When zinc silicon nitride [R-3m] is calculated with GW (G0W0@PBEsol), the calculated smallest valence-to-conduction band gap at the same k-point is 4.087 eV.